formula & symmetry & theory & result \\
\hline
CrNi2Ir & P4/mmm & r2SCAN & average Bader volume of Cr 9.3 Å³; average Bader volume of Ni 10.8 Å³; average Bader volume of Ir 17.1 Å³ \\
Ag7AuF12 & Immm & r2SCAN & average Bader volume of Ag 18.9 Å³; average Bader volume of Au 17.6 Å³; average Bader volume of F 13.2 Å³ \\
CaYNi2Ge4 & Amm2 & r2SCAN & average Bader volume of Ca 13.4 Å³; average Bader volume of Y 15.8 Å³; average Bader volume of Ni 15.0 Å³; average Bader volume of Ge 21.0 Å³ \\
BaSrPt4Sn2 & P-6m2 & r2SCAN & average Bader volume of Ba 27.9 Å³; average Bader volume of Sr 19.7 Å³; average Bader volume of Pt 26.5 Å³; average Bader volume of Sn 22.8 Å³ \\
C6H6Br2O3 & C2/c & r2SCAN+rVV10 & average Bader volume of C 9.6 Å³; average Bader volume of H 3.4 Å³; average Bader volume of O 16.8 Å³; average Bader volume of Br 35.1 Å³ \\
Ba3TeO4Cl2 & Amm2 & r2SCAN & average Bader volume of Ba 25.8 Å³; average Bader volume of Te 21.9 Å³; average Bader volume of Cl 35.0 Å³; average Bader volume of O 15.5 Å³ \\
Mg2Rh3Al & Cmmm & r2SCAN & average Bader volume of Mg 5.0 Å³; average Bader volume of Rh 23.0 Å³; average Bader volume of Al 5.9 Å³ \\
NaMgRuCl6 & P-31c & r2SCAN & average Bader volume of Na 9.5 Å³; average Bader volume of Mg 5.5 Å³; average Bader volume of Ru 13.5 Å³; average Bader volume of Cl 29.8 Å³ \\
Ho2Ni2Al & Immm & r2SCAN & average Bader volume of Ho 17.0 Å³; average Bader volume of Ni 20.6 Å³; average Bader volume of Al 15.6 Å³ \\
ZnTaO3F & P-1 & r2SCAN & average Bader volume of Zn 10.3 Å³; average Bader volume of Ta 9.5 Å³; average Bader volume of O 14.4 Å³; average Bader volume of F 13.4 Å³ \\
NpB2O6 & C2 & r2SCAN+rVV10 & average Bader volume of Np 14.4 Å³; average Bader volume of B 1.5 Å³; average Bader volume of O 15.7 Å³ \\
Ta4Cu3 & P6/mmm & r2SCAN & average Bader volume of Ta 16.4 Å³; average Bader volume of Cu 13.5 Å³ \\
Mg2Cu6As5 & I4/mmm & r2SCAN & average Bader volume of Mg 7.1 Å³; average Bader volume of Cu 13.1 Å³; average Bader volume of As 24.2 Å³ \\
RaBiO3 & C2/m & r2SCAN & average Bader volume of Ra 27.0 Å³; average Bader volume of Bi 14.4 Å³; average Bader volume of O 14.7 Å³ \\
Sc2Ni3Ge5 & Cmc2_1 & r2SCAN & average Bader volume of Sc 10.9 Å³; average Bader volume of Ni 13.9 Å³; average Bader volume of Ge 17.5 Å³ \\
Rh2O3(II)-type gallia & - & r2SCAN & average Bader volume of Ga 7.2 Å³; average Bader volume of O 10.9 Å³ \\
NiPt6Al & Fmmm & r2SCAN & average Bader volume of Ni 10.4 Å³; average Bader volume of Pt 16.9 Å³; average Bader volume of Al 5.0 Å³ \\
La2MnRh4As3 & P-4m2 & r2SCAN & average Bader volume of La 20.6 Å³; average Bader volume of Mn 12.5 Å³; average Bader volume of Rh 19.1 Å³; average Bader volume of As 18.2 Å³ \\
Cr23C6-type Fe23B6 & Fm-3m & r2SCAN & average Bader volume of Fe 10.9 Å³; average Bader volume of B 8.8 Å³ \\
KCu4(PO4)3 & P-1 & r2SCAN+U & average Bader volume of K 19.3 Å³; average Bader volume of Cu 10.3 Å³; average Bader volume of P 2.7 Å³; average Bader volume of O 14.1 Å³ \\
Ta3Nb2Mo & P2_1/m & r2SCAN & average Bader volume of Ta 17.6 Å³; average Bader volume of Nb 17.1 Å³; average Bader volume of Mo 18.5 Å³ \\
C10H4Br2N4S4 & P2_1/c & r2SCAN+rVV10 & average Bader volume of C 10.1 Å³; average Bader volume of H 6.8 Å³; average Bader volume of N 16.0 Å³; average Bader volume of S 22.0 Å³; average Bader volume of Br 35.3 Å³ \\
HfV2F8 & C2/m & r2SCAN+U & average Bader volume of Hf 9.8 Å³; average Bader volume of V 10.6 Å³; average Bader volume of F 14.3 Å³ \\
IrAsP & P2_1/c & r2SCAN & average Bader volume of Ir 17.4 Å³; average Bader volume of As 16.3 Å³; average Bader volume of P 15.5 Å³ \\
YNiRuGe2 & I-4m2 & r2SCAN & average Bader volume of Y 15.3 Å³; average Bader volume of Ni 13.7 Å³; average Bader volume of Ru 18.8 Å³; average Bader volume of Ge 17.8 Å³ \\
Ca2Rh5Ga4 & Fmmm & r2SCAN & average Bader volume of Ca 14.4 Å³; average Bader volume of Rh 22.0 Å³; average Bader volume of Ga 15.4 Å³ \\
Y4Pd15Sb & P4/mmm & r2SCAN & average Bader volume of Y 13.2 Å³; average Bader volume of Pd 18.0 Å³; average Bader volume of Sb 17.0 Å³ \\
Ta2Pd3Pt4 & C2/m & r2SCAN & average Bader volume of Ta 12.2 Å³; average Bader volume of Pd 14.9 Å³; average Bader volume of Pt 17.4 Å³ \\
Ba3CaIr2O9 & P-3m1 & r2SCAN & average Bader volume of Ba 22.0 Å³; average Bader volume of Ca 10.5 Å³; average Bader volume of Ir 11.1 Å³; average Bader volume of O 12.4 Å³ \\
Ti4SnP2S & P-6m2 & r2SCAN & average Bader volume of Ti 10.3 Å³; average Bader volume of Sn 28.7 Å³; average Bader volume of P 21.2 Å³; average Bader volume of S 21.6 Å³ \\
Ca3YMn4O12 & Pm & r2SCAN+U & average Bader volume of Ca 11.0 Å³; average Bader volume of Y 11.8 Å³; average Bader volume of Mn 6.8 Å³; average Bader volume of O 11.7 Å³ \\
C3H9N9O & P2_1 & r2SCAN+rVV10 & average Bader volume of C 4.5 Å³; average Bader volume of H 2.8 Å³; average Bader volume of O 16.6 Å³; average Bader volume of N 14.4 Å³ \\